First-principles data

According to B1WC, rhombohedral Hg4MgS5 in R3m has a computed minimum direct band gap of 0.743 eV. At the HSE level, tetragonal Cu4MnSe4 in I-42m shows a volume of 20.0 Å³ per atom. At the GGA-PBEsol level, tetragonal CuLaP2 in I-4m2 shows a bulk elastic modulus of 101 GPa. According to MACE-MPA-0 (machine-learned potential), orthorhombic Cd3Mg2Se2Te3 in Imm2 (P = 2 GPa) has a volume of 31.5 Å³ per atom.